Computed values

Sr2ZnO3 (Immm) was studied in evGW0@r²SCAN, where its calculated band gap equals 4.06 eV.
Within HSE06, ScSbTi4O11 (No. 8) is found to have a calculated band gap of 2.93 eV.
Sr2AsI (R-3m) (+3% uniaxial strain along [1-100], other dimensions held) was studied in DD-PBE0+SOC, where its calculated band gap equals 2.54 eV.
GaAl2Sb3 (No. 20) was studied in HSE06, where its calculated band gap equals 1.54 eV.
BaPtWO6 (No. 149) was studied in r²SCAN, where its calculated band gap equals 2.10 eV.
InGa2As3 (No. 12) (lattice parameters set to InGa2P3 values) was studied in HISS, where its calculated band gap equals 0.84 eV.
Within HSE06, ScRh2CuB (No. 123) is found to have a calculated band gap of 0.00 eV.
MnSeF (P3m1) (+1.5% shear strain between [11-20] and [1-100]) was studied in HSEsol, where its calculated band gap equals 0.00 eV.
Hf5Se (No. 12) (lattice parameters set to Hf5Te values) was studied in HSE06, where its calculated band gap equals 0.00 eV.
Within rVV10, gallium germanium telluride (No. 12) (+2.25% [100] uniaxial strain) (remark: doubtful: it relaxed to a cell whose proportions differ from the given one's by over 8%) is found to have a calculated band gap of 0.00 eV.
Within sX-LDA, ScAlN2 (P4/mmm) (at 6 GPa) is found to have a calculated band gap of 1.53 eV.
Within HSE06, PdAuSn2 (No. 164) is found to have a calculated band gap of 0.00 eV.
Within r²SCANh, Ca2LaNbO6 (R3) (+2% biaxial strain in the (0001) plane) is found to have a calculated band gap of 5.03 eV.
Sr2PtH4 (I4/mmm) (+2% biaxial strain in the (001) plane, other dimensions held) was studied in optB88-vdW, where its calculated band gap equals 1.17 eV.
Within HSE06, CdV2Te4 (No. 12) is found to have a calculated band gap of 0.00 eV.
ZrTa2Rh9 (No. 164) (+1% [11-20] uniaxial strain) was studied in HSE03, where its calculated band gap equals 0.00 eV.